Calculated properties

We ran r2SCAN on HSE06 geometries on Cr on Ga's site in wurtzite GaN (P63mc) (charge 0, spin 3/2, about C1 symmetry, nucleus: Ga with 4 N at 1.94 to 1.96 Å, 3.16 Å from the atom with the most spin) and found that its e²qQ/h for ⁶⁹Ga is 4.89 MHz and its Voronoi atomic spin population ρ is 0.006 electrons.